compound; space group; case; functional; remark; result; experiment
manganese silver arsenide (Mn5AgAs2); Pmmn, #59; -; r2SCAN+rVV10; -; "spontaneous magnetization 0.08 T; magnitude of the spin polarization at the Fermi level 3 %"; -
Ti4CN3; R-3m; -; r2SCAN; -; "G-modulus 205 GPa; Young's modulus (Y) 498 GPa"; -
vanadium zinc carbide (VZnC); C2/m, #12; -; r2SCAN; -; net magnetization 0.00 μ_B/atom; -
potassium lead oxide (K2Pb2O3); I213, #199; -; r2SCAN+rVV10; -; incompressibility 28 GPa; -
CdCr2SeS3 (211); Imm2, #44; -; r2SCAN; may be polar; specific surface energy 0.82 J m-2; -
vanadium palladium antimonide (VPd6Sb); Fm-3m, #225; (100)-oriented surface; r2SCAN; -; specific surface energy 1.58 J m-2; -
Cu2MnGeO4; I-4, #82; -; r2SCAN+U; -; E_form -1.37 eV atom⁻¹; -
FePdPt9Cr2Te20; P3m1, #156; -; r2SCAN; -; "largest local moment 3.24 μB; spontaneous magnetization 0.04 T; magnitude of the spin polarization at the Fermi level 9 %; energy advantage of parallel spin alignment over the best alternative arrangement -177 meV per magnetic atom"; -
beryllium nickel oxide (Be4NiO5); Cmc21, #36; -; r2SCAN+U; -; incompressibility 218 GPa; -
ruthenium iridium oxide (RuIrO5); P21, #4; -; r2SCAN+rVV10; -; net magnetization 0.00 μ_B/atom; -
holmium osmium iridium boride (Ho8Os6Ir18B5); Pm-3m, #221; -; r2SCAN; -; "mass density 17.82 g/cc; energy above the lowest-energy combination of other phases 144 meV per atom; N(EF) 0.41 per eV per atom"; -
manganese iron germanide (Mn3Fe2Ge); P2/c, #13; -; r2SCAN; -; incompressibility 108 GPa; -
BiNbO3; P21; -; r2SCAN+rVV10; -; energy above the lowest-energy combination of other phases 42 meV per atom; -
lithium nickel ruthenium oxide (Li3Ni2RuO6); Fddd, #70; -; r2SCAN+U; -; E_form -1.67 eV atom⁻¹; -
plattnerite (plumbic oxide); -; -; r2SCAN; -; calculated bandgap energy 0.00 eV; optical gap = 1.7 eV (β)
calcium magnesium rhodium oxide (CaMgRh2O5); Pmc21, #26; -; r2SCAN; -; calculated bandgap energy 1.16 eV; -